Simulation summary

CaZn3In (space group Cmme, #67) by DFT-r2SCAN → mean Bader basin volume (Ca) 15.1 Å³, mean Bader basin volume (Zn) 20.4 Å³, mean Bader basin volume (In) 25.7 Å³
AgScSnSe3 (space group Pnma) by r2SCAN+rVV10 → mean Bader basin volume (Ag) 21.1 Å³, mean Bader basin volume (Sc) 11.4 Å³, mean Bader basin volume (Sn) 24.6 Å³, mean Bader basin volume (Se) 30.1 Å³
VSbO5 (space group C2/c) by DFT-r2SCAN → mean Bader basin volume (V) 7.6 Å³, mean Bader basin volume (Sb) 8.8 Å³, mean Bader basin volume (O) 16.4 Å³
Mo3OsBe8 (space group P3m1, #156) by DFT-r2SCAN → mean Bader basin volume (Mo) 16.9 Å³, mean Bader basin volume (Os) 26.7 Å³, mean Bader basin volume (Be) 4.5 Å³
Rb3K3HgBr8 (space group R-3m, #166) by r2SCAN+rVV10 → mean Bader basin volume (Rb) 28.9 Å³, mean Bader basin volume (K) 22.2 Å³, mean Bader basin volume (Hg) 21.8 Å³, mean Bader basin volume (Br) 43.7 Å³
Tb2Ni5C3 (space group P4/mbm, #127) by DFT-r2SCAN → mean Bader basin volume (Tb) 15.8 Å³, mean Bader basin volume (Ni) 13.3 Å³, mean Bader basin volume (C) 9.7 Å³
Ta2Fe (space group P-3m1, #164) by DFT-r2SCAN → mean Bader basin volume (Ta) 16.2 Å³, mean Bader basin volume (Fe) 14.5 Å³
YSc3Al8 (space group R3m, #160) by DFT-r2SCAN → mean Bader basin volume (Y) 16.6 Å³, mean Bader basin volume (Sc) 13.1 Å³, mean Bader basin volume (Al) 20.8 Å³